With DFT (r2SCAN), we obtain for Ti2Zn2Al7 (space group C2/m) a mean atoms-in-molecules (AIM) charge on Ti of 0.89 e, a mean atoms-in-molecules (AIM) charge on Zn of -1.15 e and a mean atoms-in-molecules (AIM) charge on Al of 0.07 e.